Cs6CdCl8 (space group Fm-3m)
functional: r²SCAN+rVV10 shifted to the HSE06 gap
onset of direct absorption at 10 per μm: 6.21 eV
direct absorption at 589 nm: 0.00 per μm
efficiency of an ideal solar cell 0.5 μm thick by direct absorption: 0.0 %

PuP2H8Cl6 (space group Fm-3m)
functional: r²SCAN+rVV10 shifted to the HSE06 gap
onset of direct absorption at 10 per μm: 4.71 eV
direct absorption at 589 nm: 0.00 per μm
efficiency of an ideal solar cell 0.5 μm thick by direct absorption: 0.2 %

Y3Ti4O12 (space group Pnma)
functional: r²SCAN+U shifted to the HSE06 gap
onset of direct absorption at 10 per μm: 1.69 eV
direct absorption at 589 nm: 22 per μm
efficiency of an ideal solar cell 0.5 μm thick by direct absorption: 25.7 %

Cs2NaCmCl6 (space group Fm-3m)
functional: r²SCAN+rVV10 shifted to the HSE06 gap
onset of direct absorption at 10 per μm: 6.58 eV
direct absorption at 589 nm: 0.00 per μm
efficiency of an ideal solar cell 0.5 μm thick by direct absorption: 0.0 %

CsMnCl3 (space group Pm-3m)
functional: r²SCAN+U+rVV10 shifted to the HSE06 gap
onset of direct absorption at 10 per μm: 5.71 eV
direct absorption at 589 nm: 0.00 per μm
efficiency of an ideal solar cell 0.5 μm thick by direct absorption: 0.0 %

Ba4PbTi3O12 (space group Im-3m)
functional: r²SCAN shifted to the HSE06 gap
onset of direct absorption at 10 per μm: 4.17 eV
direct absorption at 589 nm: 0.00 per μm
efficiency of an ideal solar cell 0.5 μm thick by direct absorption: 1.6 %

Cs2MgSnBr6 (space group Fm-3m)
functional: r²SCAN+rVV10 shifted to the HSE06 gap
onset of direct absorption at 10 per μm: 3.57 eV
direct absorption at 589 nm: 0.00 per μm
efficiency of an ideal solar cell 0.5 μm thick by direct absorption: 1.2 %

FrZnF3 (space group Pm-3m)
functional: r²SCAN shifted to the HSE06 gap+SOC
onset of direct absorption at 10 per μm: 7.46 eV
direct absorption at 589 nm: 0.00 per μm
efficiency of an ideal solar cell 0.5 μm thick by direct absorption: 0.0 %

ordered Hg0.75Cd0.25F2 (space group Pm-3m)
functional: r²SCAN shifted to the HSE06 gap+SOC
onset of direct absorption at 10 per μm: 4.88 eV
direct absorption at 589 nm: 0.00 per μm
efficiency of an ideal solar cell 0.5 μm thick by direct absorption: 0.9 %

CsCuFe2Cl8 (space group C2/m)
functional: r²SCAN+U+rVV10 shifted to the HSE06 gap
onset of direct absorption at 10 per μm: 1.77 eV
efficiency of an ideal solar cell 0.5 μm thick by direct absorption: 26.8 %

CaAcCr2O8 (space group I-4m2)
functional: r²SCAN+U shifted to the HSE06 gap
onset of direct absorption at 10 per μm: 1.82 eV
efficiency of an ideal solar cell 0.5 μm thick by direct absorption: 15.5 %

Zr2At3Cl3 (space group Amm2)
functional: r²SCAN shifted to the HSE06 gap+SOC
onset of direct absorption at 10 per μm: 0.83 eV
efficiency of an ideal solar cell 0.5 μm thick by direct absorption: 21.7 %